compound  symmetry  system  method  remark  result
polar orthorhombic hafnium(IV) oxide  Pca21  Ta incorporated on the Hf sublattice adjacent to a H interstitial defect, charge -1, spin 1/2, about C1 symmetry, nucleus: O with 2 Hf at 2.05 to 2.11 Å, 1 Ta at 2.06 Å and 1 H at 2.28 Å, 2.06 Å from the atom with the most spin  DD-PBE0 on HSE06 geometries  the electron may be partly the host's own  ¹⁷O A_iso -2.05 MHz; axial component of the ¹⁷O hyperfine tensor, (A∥ − A_iso)/2 -6.11 MHz; quadrupolar coupling constant χ of oxygen-17 2.77 MHz; net spin within the atom's Voronoi cell 0.053 electrons
θ-Al2O3  C2/m  Hf on Al's site next to interstitial H, charge +1, spin 1/2, on the Al site with 6 O at a mean 1.93 Å, about Cs symmetry, nucleus: O with 1 H at 1.09 Å and 3 Al at 1.83 to 2.01 Å, 1.09 Å from the atom with the most spin  HSE06  this charge is never the stable one  ¹⁷O A_iso -166 MHz; axial component of the ¹⁷O hyperfine tensor, (A∥ − A_iso)/2 -20.7 MHz; quadrupolar coupling constant χ of oxygen-17 -3.71 MHz; electric field gradient asymmetry parameter 0.49; net spin within the atom's Voronoi cell 0.127 electrons; s-orbital spin population in the atom's PAW sphere 0.018 electrons